FeVY2O2Se4 (space group C2/m, no. 12)
functional: AM05
remark: doubtful: it includes the strain energy of another functional's geometry
E_mix (ref. YVOSe2 and YFeOSe2, both C2/m): -35.06 meV atom⁻¹